Calculated properties

densified SiO2 glass, one H2O molecule, TS geometry at one supercell's bottleneck, ringed by 10 Si and 10 O atoms and centred 1.91 Å from the nearest atom of the empty host, with a closest H–O contact of 1.69 Å; r2SCAN+rVV10 (remark: the glass is a bond-switching model); net molecular charge (Bader) -0.01 e; maximum bond length in the molecule 0.970 Å; Δr_max of the host atoms 0.48 Å; deformation energy of the glass 0.87 eV
a-C:H with 36 at.% H (modeled as C96H54), one triplet O2 molecule, guest at the transition state, in the ring of 26 C forming one cell's bottleneck, centered 1.43 Å from the nearest atom of the guest-free glass, with a closest O–H contact of 1.70 Å; r2SCAN+rVV10 (remark: the glass is a bond-switching model; the search can miss sites where the gas takes an electron or reacts); net molecular charge (Bader) -0.20 e; spin moment on the molecule normalized to the free-molecule value 0.89; intramolecular bond distance 1.243 Å; Δr_max of the host atoms 0.75 Å; deformation energy of the glass 0.49 eV
Si4O5N2 glass, one NO molecule, static, min.-energy site, 1 cell, d(center–nearest atom) = 2.79 Å in pristine glass, min. contact d(N···O) = 2.72 Å; r2SCAN+rVV10 (remark: a learned potential made the glass; the search can miss sites where the gas takes an electron or reacts; a structure isn't fully relaxed); net molecular charge (Bader) -0.03 e; spin moment on the molecule normalized to the free-molecule value 0.99; intramolecular bond distance 1.168 Å; Δr_max of the host atoms 0.06 Å; deformation energy of the glass 0.02 eV
hydrogenated amorphous silicon carbide (SiC:H) with 42% H (modelled as Si40C44H60), one H2O molecule, at one cell's lowest site, centred 2.94 Å from the nearest atom of the undisturbed glass, closest contact H to H 2.05 Å, at rest; r2SCAN+rVV10 (remark: the glass is a bond-switching model); net molecular charge (Bader) -0.02 e; maximum bond length in the molecule 0.970 Å; Δr_max of the host atoms 0.09 Å; deformation energy of the glass 0.01 eV
carbon-doped oxide (SiCOH) with two CH3 for every three Si (amorphous Si27C18O45H54 model), one HCl molecule, static, min.-energy site, 1 cell, d(center–nearest atom) = 2.93 Å in pristine glass, min. contact d(H···O) = 1.85 Å; r2SCAN+rVV10 (remark: the glass is a bond-switching model); net molecular charge (Bader) -0.03 e; intramolecular bond distance 1.303 Å; Δr_max of the host atoms 0.86 Å; deformation energy of the glass 0.06 eV
hydrogenated amorphous silicon carbonitride (SiCN:H) with 39% H (modelled as Si36N22C28H54), one H2 molecule, at one cell's lowest site, centred 2.59 Å from the nearest atom of the undisturbed glass, closest contact H to H 2.61 Å, at rest; r2SCAN+rVV10 (remark: the glass is a bond-switching model); net molecular charge (Bader) 0.00 e; intramolecular bond distance 0.749 Å; Δr_max of the host atoms 0.03 Å; deformation energy of the glass 0.00 eV
organosilicate glass (SiCOH) with 25% of the bridging O atoms replaced by CH2 (Si32C16O48H32 supercell), one NH3 molecule, bottleneck of one cell, centre to nearest atom in the undisturbed glass: 0.84 Å, closest contact: H–H 1.97 Å, transition state; r2SCAN+rVV10 (remark: the glass is a bond-switching model; what the saddle joins is unconfirmed; a lower path may be missing; the top is approximate, as no saddle converged); net molecular charge (Bader) 0.02 e; maximum bond length in the molecule 1.019 Å; Δr_max of the host atoms 2.01 Å; deformation energy of the glass 0.74 eV
phosphosilicate glass with one P to eight Si (modelled as Si32P4O74), one HCl molecule, at one cell's lowest site, centred 2.68 Å from the nearest atom of the undisturbed glass, closest contact H to O 1.59 Å, at rest; r2SCAN+rVV10 (remark: the glass is a bond-switching model; for the intact gas, which may also react with the glass); net molecular charge (Bader) -0.03 e; intramolecular bond distance 1.346 Å; Δr_max of the host atoms 0.33 Å; deformation energy of the glass 0.18 eV